tetragonal LuInOSe₂ (P4/nmm, #129)
functional: PBEsol+D3(BJ)
formation energy: -1.82 eV per atom

orthorhombic Ti₃Sn (Cmcm, #63), -3% isotropic strain within the (001) plane
functional: GGA-PBEsol
density of states within about 0.2 eV of the Fermi level: 0.933 states/eV per atom
energy relative to the unstrained cell: 25.56 meV/atom
mean in-plane stress, positive in tension: -8.372 GPa

orthorhombic Fe₅Co₆In (Immm, #71)
functional: r²SCAN
density of states within about 0.4 eV of the Fermi level: 0.264 states/eV per atom
spin polarisation near the Fermi level: 9.41 %
largest spin moment on one atom: 3.112 μB

orthorhombic LaCu₂Si (Cmcm, #63)
functional: PET-OMAD-S (machine-learned potential)
remark: without LO-TO splitting
highest zone-center phonon frequency: 346 cm⁻¹

rhombohedral NiAl (R3̄m, #166)
functional: optB88-vdW
density of states within about 0.2 eV of the Fermi level: 0.386 states/eV per atom
mean Fermi velocity: 6.510 10⁵ m/s
shear modulus (Hill average): 57.12 GPa
Young's modulus (Hill average): 151.0 GPa
elastic constant C11: 206.6 GPa
elastic constant C12: 99.54 GPa
expt.: NiAl (B2, Pm-3m): shear modulus 71.5 GPa (298 K), Young's modulus 188 GPa (polycrystal, 298 K, stoichiometric)

monoclinic ordered MgGe₀.₅Si₀.₅O₃ (Cc, #9)
functional: r²SCAN
shortest distance from Mg to its first shell of neighbours: 1.994 Å
longest distance from Mg to its first shell of neighbours: 2.416 Å

triclinic W₂S₃I₂Br₂ (P1, #1)
functional: r2SCAN+rVV10
formation energy: -0.39 eV per atom

rhombohedral NbMoTe₄ (R3m, #160), at p = 1.5 GPa
functional: HSE
density of states within about 0.2 eV of the Fermi level: 0.339 states/eV per atom

NiIr2Cu5 (Pmmm), on the lattice of NiAg2Cu5
functional: r²SCAN
theoretical band gap: 0.00 eV

orthorhombic ordered Ba₀.₂₅Sr₀.₇₅O₂ (Pmm2, #25)
functional: TPSS
median energy of the optical transitions: 9.325 eV

Ba2Pt2Pd2Sb3 (I-4m2)
functional: r²SCAN
volume: 25.6 Å³ per atom

tetragonal Fe₇GaN₂ (P4/mmm, #123)
functional: GGA-PBEsol
density of states within about 0.2 eV of the Fermi level: 1.063 states/eV per atom
spin polarisation near the Fermi level: -28.37 %
largest spin moment on one atom: 2.939 μB
magnetocrystalline anisotropy (positive for an easy axis): -0.002 meV/atom
magnetocrystalline anisotropy per volume (positive for an easy axis): -0.033 MJ/m³
orbital moment of the most magnetic element: 0.036 μB

Sc3As2Se (P63/mmc), +3% uniaxial strain along [0001]
functional: mBEEF
density of states within about 0.4 eV of the Fermi level: 0.342 states/eV per atom

TiSi2-type RuAl₂, uniaxial [010] strain of +2.4%
functional: HSE
longest distance from Ru to its first shell of neighbours: 2.723 Å
mean transverse strain: -0.388 %

BeMg2SeTe2 (Imm2)
functional: mBJ
theoretical smallest direct gap: 2.580 eV

hexagonal YCo₃Ni₂ (P6/mmm, #191), ↑↑ spin arrangement
functional: GGA-PBEsol
lattice constant a: 4.780 Å
lattice constant c: 3.958 Å
density: 8.122 g/cm³
mean distance to the nearest neighbour: 2.459 Å